Calculated properties

With LAK on r2SCAN geometries, we obtain for an O atom (bonded to 2 In, 1 Ga and 1 Zn; 2.68 Å from the defect) at an O vacancy (charge 0; the missing O was bonded to 1 In, 1 Ga and 2 Zn; nearest metals Zn at 2.1 Å, Ga at 2.2 Å, In at 2.3 Å, Zn at 2.4 Å and Zn at 3.0 Å) in a-InGaZnO4 at a low density of 4.75 g/cm³ (remark: such values missed their lab check; a learned potential made the glass) a ¹⁷O NMR quadrupolar coupling parameter C_Q of 3.35 MHz.

Calculations on an N atom (in H8NSi3; bonded to 3 Si) of the adsorbed product of the step O-H* + SiH3(NSi2H6) → O-SiH2(NSi2H6)* + H2 on amorphous SiO2 with 4.1 OH per nm² (coverage 0.69 per nm²) with HSE06 ΔSCF on r2SCAN+rVV10 geometries (remark: its lab check passed, but had no case like this; one small patch, and a learned potential made the glass; the surface is metastable, as it has a lower form; the product may have lower forms) yield a binding energy Eb of the nitrogen 1s level with respect to the vacuum level of the surface without adsorbates (calibrated to one measured line) of 403.62 eV.

With r2SCAN+rVV10, we obtain for a C atom (bonded to 3 H and C) of intact adsorbed SiMe3(OEt) on amorphous HfO2 with 6.7 OH per nm² (coverage 0.84 per nm²) (remark: one small patch, and a learned potential made the glass) a bonded C–H distance of 1.09 Å, a carbon–carbon bond length of 1.51 Å and a vertical position with respect to the top non-H surface atom prior to adsorption of -0.7 Å.